First-principles data

* diamond(100)-(2×1), with one H on each dimer atom, after replacing 4.0 H per nm² by Br, reaction H(surface) + HBr(g) → Br(surface) + H2(g), 1.01 nm² cell: HSE06//r2SCAN+rVV10 (remark: r2SCAN+rVV10 missed its lab check on metals) coverage-averaged reaction energy, 0 → this coverage 0.90 eV, mean ΔE$_{rxn}$ from 1.0 nm⁻² up to this coverage 0.91 eV
* 4H-SiC(000-1)–H (one H per topmost C) after Br substitution at 6.1 sites per nm², reaction H(surface) + 1/2 Br2(g) → Br(surface) + 1/2 H2(g), 0.98 nm² cell: HSE06//r2SCAN+rVV10 (remark: r2SCAN+rVV10 missed its lab check on metals; on the hexagonally stacked one of this polytype's two terraces) coverage-averaged reaction energy, 0 → this coverage 0.58 eV